{"formula": "orthorhombic Nd₂MgIr₂", "sg": "Immm", "xc": "r2SCAN meta-GGA", "remark": "4f moments left out", "magnetic moment [μB per atom]": 0.00}
{"formula": "rhombohedral TlSbTe₂", "sg": "R3̄m", "xc": "HSE06 hybrid DFT", "magnetic moment [μB per atom]": 0.00}
{"formula": "Mg2Rh3Si", "sg": "P4132", "xc": "r2SCAN meta-GGA", "magnetic moment [μB per atom]": 0.00}
{"formula": "orthorhombic HfNbC", "sg": "Pmn2₁", "xc": "DFT (PBEsol)", "magnetic moment [μB per atom]": 0.00}
{"formula": "monoclinic ZrMoSb₄", "sg": "Cm", "xc": "r2SCAN meta-GGA", "magnetic moment [μB per atom]": 0.00}
{"formula": "BaPb3Te4", "sg": "Cmmm", "xc": "r²SCAN+rVV10", "magnetic moment [μB per atom]": 0.00}
{"formula": "rhombohedral CsPt₂Te₃", "sg": "R3̄m", "xc": "r²SCAN+rVV10", "magnetic moment [μB per atom]": 0.00}
{"formula": "rhombohedral YIn₂Se₄", "sg": "R3̄m", "xc": "r²SCAN+rVV10", "magnetic moment [μB per atom]": 0.00}
{"formula": "CaTi3O7", "sg": "Pnma", "xc": "HSE06 hybrid DFT", "magnetic moment [μB per atom]": 0.00}
{"formula": "monoclinic W₂Al₃Ge", "sg": "C2", "xc": "r2SCAN meta-GGA", "magnetic moment [μB per atom]": 0.00}
{"formula": "triclinic Mg₇ReO₆(O₂)₅", "sg": "P1", "xc": "r2SCAN meta-GGA", "magnetic moment [μB per atom]": 0.04}
{"formula": "cubic La₃Ni₆Si₂", "sg": "Im3̄m", "xc": "r2SCAN meta-GGA", "magnetic moment [μB per atom]": 0.00}